Calculated properties

- MgZn<sub>5</sub>O<sub>6</sub> in P3m1, No. 156, oxygen-site phosphorus (site 2 of 6), 1/18 substitution: LDA M<sub>tot</sub> per cell 1 Bohr magnetons, largest atomic spin magnetic moment 0.471 Bohr magnetons
- In<sub>2</sub>GaP<sub>2</sub>As in P3m1, No. 156, arsenic-site germanium, 1/4 substitution: PBE (remark: doubtful) M<sub>tot</sub> per cell 0.186 Bohr magnetons, largest atomic spin magnetic moment 0.026 Bohr magnetons
- AlB<sub>5</sub>N<sub>6</sub> in Cm, No. 8, neutral nitrogen vacancy (site 6 of 6), 36-atom simulation cell: rVV10 M<sub>tot</sub> per cell 1 Bohr magnetons, largest atomic spin magnetic moment 0.051 Bohr magnetons
- GeSb<sub>2</sub>Se<sub>2</sub>Te<sub>2</sub> in R3m, No. 160, neutral germanium vacancy, 28-atom simulation cell: r²SCANh (remark: doubtful) M<sub>tot</sub> per cell 0.250 Bohr magnetons, largest atomic spin magnetic moment 0.058 Bohr magnetons